Simulation summary

With HSE06, we obtain for 3R delafossite YCuO2 (+2% uniaxial strain along [11-20]) a calculated Eg^dir of 3.987 eV.
With rVV10, we obtain for ZrNb2ReS8 (space group P3m1, trigonal) (+1.6% biaxial strain in the (0001) plane) an average volume per atom of 21 Å^3/atom.
With HSEsol, we obtain for SnZrBr6 (space group R-3, rhombohedral) a calculated bandgap of 2.4 eV.
Calculations on CaCdF4 (space group P4/mmm) with PBEsol yield a polycrystalline transverse sound velocity of 2.740 km s⁻¹ and an elastic-constant Debye temperature TD of 387.1 K.
With HSE06, we obtain for Ba3Sc4O9 (space group R-3, rhombohedral) (+1.5% biaxial strain in the (11-20) plane) a calculated bandgap of 5.0 eV.
With HSE06, we obtain for Zr4ZnAg3In4 (space group Imm2, orthorhombic) a calculated bandgap of 0.0 eV.
Calculations on Ti8Mo2NiPt (space group I4/mmm) (+1.5% biaxial strain in the (100) plane, other dimensions held) with r²SCAN yield a density of states within about 0.4 eV of the Fermi energy of 1.307 states/eV per atom, an energy relative to the unstrained structure of 7.281 meV atom⁻¹ and a direction-averaged in-plane stress σip (positive for tension) of 4.713 GPa.
Calculations on NiAu2In4 (space group R-3m, rhombohedral) with PBEsol yield a stiffness matrix element C33 of 133.3 GPa, a stiffness matrix element C44 of 37.23 GPa, a Poisson's ratio (Hill) of 0.381, a longitudinal wave speed cL in a polycrystal of 3.344 km s⁻¹, a polycrystalline transverse sound velocity of 1.469 km s⁻¹ and an elastic-constant Debye temperature TD of 178.9 K.
With r²SCAN+D3(BJ)-ATM+SOC, we obtain for Pt2Cu5Ag (space group I4/mmm, tetragonal) (remark: doubtful: the cell and its end members may not have kept one structure) an energy relative to the composition-weighted average of PtCu3 and PtAg3 in their Pm-3m forms of 55.94 meV atom⁻¹.
Calculations on K3VO4 (space group I-42m, tetragonal) (+2% biaxial strain in the (001) plane, other dimensions held) with r²SCAN yield a nearest-neighbor distance averaged over all atoms of 2.086 angstrom, a distance from oxygen to the closest atom in its first coordination shell of 1.725 angstrom and a longest O bond length in the first coordination shell of 1.725 angstrom.
With HSE06+D3, we obtain for HgB2C8N8 (space group P-3m1, trigonal) (+3% biaxial strain in the (0001) plane, other dimensions held) (remark: without LO-TO splitting) a highest-frequency Γ mode without LO–TO splitting of 2407 cm^-1.
Calculations on Mg3RhAg2 (space group P4/mmm) with r²SCAN yield a density of states within about 0.2 eV of the Fermi energy of 0.283 states/eV per atom, a ħω_p (directional average) of 6.255 eV, an in-plane Drude plasma frequency of 6.148 eV, a c-axis Drude plasma frequency of 6.464 eV, an orientationally averaged ρλ figure of merit of 12.62 10⁻¹⁶ Ω m² and a bulk resistivity × MFP, basal plane of 12.79 10⁻¹⁶ Ω m².
With rMS-RPBEl, we obtain for Nb3CuN (space group Pm-3m) (on the lattice of Nb3AuN) a density of states within about 0.2 eV of the Fermi energy of 0.883 states/eV per atom.
Calculations on HfRuC (space group P-62m) with r²SCAN yield a ΔEf of -0.4 eV/atom.
With PBEsol, we obtain for Si4Sn3Ge (space group P1, triclinic) an average volume per atom of 25 Å^3/atom.
With PBEsol, we obtain for Mg3Zn5S5Te3 (space group P3m1, trigonal) a stiffness matrix element C13 of 36.85 GPa, a stiffness matrix element C33 of 103.0 GPa, a stiffness matrix element C44 of 15.17 GPa, a Poisson's ratio (Hill) of 0.337, a longitudinal wave speed cL in a polycrystal of 4.506 km s⁻¹ and a polycrystalline transverse sound velocity of 2.232 km s⁻¹.